When Ba4Nb25O40 (P2/m) is calculated with r²SCAN, the bulk modulus is 186 GPa.
When AgHg2AlS4 (I-4) is calculated with r²SCAN, the electronic permittivity by r2SCAN is 7.06.
Experimentally, CuO (C2/c) has a thermal conductivity of 17.7 W/(m K) (ceramic, 311 K, bulk density 6.76 g/cm3). We ran Boltzmann equation in r2SCAN+U on tenorite (CuO) (remark: without scattering by spins) and found that its ratio of the best direction's lattice thermal conductivity to the worst's at 300 K by the Boltzmann equation in r2SCAN+U is 2.17, its lattice thermal conductivity in its worst direction at 300 K by the Boltzmann equation in r2SCAN+U is 31.72 W/(m K) and its mean lattice thermal conductivity in r2SCAN+U at 300 K is 48.42 W/(m K).
When a (301)-oriented Nb8Re surface (I4/mmm) is calculated with r²SCAN, the work function is 4.52 eV.
We ran r²SCAN on InAsTe3 (P21/c) and found that its bulk modulus is 10 GPa.
When chalcopyrite CuGaTe2 (temperature: 300, mass of: Ga, mass: 27.0) is calculated with Boltzmann equation in r2SCAN+rVV10, with Ga's mass set to 27, the mean lattice thermal conductivity at 300 K by the Boltzmann equation in r2SCAN, with one element's mass changed is 12.31 W/(m K), the lattice thermal conductivity in its best direction at 300 K by the Boltzmann equation in r2SCAN, with one element's mass changed is 12.53 W/(m K), the lattice thermal conductivity in its worst direction at 300 K by the Boltzmann equation in r2SCAN, with one element's mass changed is 11.87 W/(m K), the ratio of the best direction's lattice thermal conductivity to the worst's at 300 K by the Boltzmann equation in r2SCAN, with one element's mass changed is 1.06, the mean lattice thermal conductivity with one isotope of each element at 300 K by the Boltzmann equation in r2SCAN, with one element's mass changed is 12.70 W/(m K) and the mean width of the phonons, as a share of their frequency, at 300 K by the Boltzmann equation in r2SCAN, with one element's mass changed is 0.88 %.
When a (001)-oriented Sc5CS4 surface (I4/m) is calculated with r²SCAN, the surface energy is 0.69 J/m2.
When AgCuCdSnSe4 (I-4) is calculated with r²SCAN, the energy of formation is -0.43 eV/atom.